r2SCAN50 predicts that SbAsO₂F₂ [P1, #1] (remark: doubtful: it includes the strain energy of another functional's geometry) has an alloy formation enthalpy from the P21 parent compounds AsOF and SbOF of -15.50 meV per atom.